DFT results

Formula	Symmetry	Theory	Result
BaMnF5	C2/c	r²SCAN+U	electric field gradient (EFG) V<sub>zz</sub> at barium nuclei 2.05 ×10²¹ V/m²; asymmetry parameter η of the Ba EFG tensor 0.23; modulus of the barium nuclear quadrupole coupling e²Qq/h 11.7 MHz; highest nuclear quadrupole resonance frequency of barium 5.89 MHz; electric field gradient (EFG) V<sub>zz</sub> at manganese nuclei -2.36 ×10²¹ V/m²; asymmetry parameter η of the Mn EFG tensor 0.89
KYbFeO<sub>3</sub>	#63	r²SCAN+U	V/N 16.5 Å3/atom
Tl<sub>2</sub>AgBr<sub>2</sub>Cl	#36	r²SCAN+rVV10	electron m* (∥ c) 0.35 m0; electron effective mass along b 0.65 m0; m<sub>e</sub>* along a 1.1 m0
LuFe<sub>2</sub>O<sub>4</sub>	#6	r²SCAN+U	average atomic basin volume of lutetium from Bader analysis 11.6 Å³; average atomic basin volume of iron from Bader analysis 8.5 Å³; average atomic basin volume of oxygen from Bader analysis 12.4 Å³